First-principles data

[DFT (r2SCAN)] rock salt praseodymium monoxide(111) slab, terminated by O over Pr: work function = 3.74 eV
[DFT (r2SCAN)] tetragonal Sn3Sr5(112) slab in I4/mcm, terminated by 2 Sr over Sr: work function = 2.20 eV
[DFT (r2SCAN)] Co7Ga in Fm-3m, (110) surface, ending in 4 Co over Co3Ga: work function = 4.44 eV
[DFT (r2SCAN)] hexagonal InCuLu(10-10) slab in P-62m, terminated by InCuLu over In: work function = 4.11 eV
[DFT (r2SCAN)] monoclinic Nb5HfC4(001) slab in C2/m, terminated by a half layer of Nb over Nb and C: work function = 3.24 eV
[DFT (r2SCAN)] tetragonal Al2Mg(103) slab in I41/amd, terminated by Al2Mg over Al2Mg, pattern: 1 of 2 that end so: work function = 3.88 eV
[DFT (r2SCAN)] hexagonal Ta9Ni2S6(10-10) slab in P-62m, terminated by a half layer of TaS2 over Ta: work function = 4.21 eV
[DFT (r2SCAN)] rhombohedral CuGePS(0001) slab in R3m, terminated by P over Ge: work function = 5.27 eV
[DFT (r2SCAN)] YSi in P21/m, (001) surface, ending in Y over Si: work function = 2.43 eV
[r2SCAN+rVV10] Bi8Te3 in R-3m, (01-12) surface, ending in Te over Bi: work function = 4.19 eV
[r2SCAN+rVV10] Sc5Sb4Te in I4/m, (100) surface, ending in ScSb over ScSb and ScTe: work function = 4.01 eV
[DFT (r2SCAN)] tetragonal CoNdGe3(100) slab in I4mm, terminated by CoNdGe3 over CoNdGe3: work function = 4.11 eV